First-principles data

Within PBEsol ΔSCF on r²SCAN geometries, the complex formed by Mg on the Si site and O on the C site in 4H-SiC (4H polytype, charge 0, on the Si site with 4 C at 1.88 to 1.89 Å and the C site with 4 Si at 1.88 to 1.90 Å, atom: Mg with 3 C at 2.06 to 2.07 Å and 1 O at 2.12 Å, part of the defect) (remark: such values missed their lab check, which had only other elements; the frozen core may make Mg's shifts 10 to 20% too large) is found to have a Mg 2p BE shift referenced to the magnesium-on-silicon defect with charge -2 of 1.66 eV.